Calculated properties

- cesium sodium neptunium chloride (CsNaNp2Cl8) (C2/m): r²SCAN+rVV10 mean electron effective mass 15.00 electron masses
- La2ZrN2S2 (I4/mmm): DFT-r2SCAN mean electron effective mass 0.34 electron masses
- Na2CdGeSe4 (C2): r²SCAN+rVV10 mean electron effective mass 0.26 electron masses
- potassium sodium thallium chloride (KNa2TlCl6) (R3): r²SCAN+rVV10 mean electron effective mass 1.60 electron masses
- rubidium barium cadmium antimonide (Rb2BaCdSb2) (Pmc21): r²SCAN+rVV10 mean electron effective mass 0.16 electron masses
- strontium gold fluoride (SrAuF6) (P-1): DFT-r2SCAN mean electron effective mass 25.00 electron masses
- 2H-TaS2: r²SCAN+rVV10 mean electron effective mass 2.50 electron masses
- thallium tin bromide (TlSn2Br5) (I4/mcm): r²SCAN+rVV10 mean electron effective mass 0.46 electron masses
- Cs2NiF6 (Fm-3m): r²SCAN+U mean electron effective mass 9.90 electron masses
- gold scandium selenide (AuScSe2) (R-3m): r²SCAN+rVV10 mean electron effective mass 0.33 electron masses
- AuAmBr6 (C2/m): r²SCAN+rVV10 mean electron effective mass 1.70 electron masses
- silver bismuth chromium oxide (AgBiCr4O14) (I4): DFT-r2SCAN mean electron effective mass 13.00 electron masses
- CdSO4·H2O (P21/c): DFT-r2SCAN mean electron effective mass 0.53 electron masses
- magnesium niobium vanadium oxide (MgNb4VO12) (P1): r²SCAN+U mean electron effective mass 3.10 electron masses
- barium lead chloride (BaPb4Cl10) (R-3m): r²SCAN+rVV10 mean electron effective mass 0.88 electron masses
- lithium plutonium oxide (Li4PuO5) (I4/m): DFT-r2SCAN mean electron effective mass 7.60 electron masses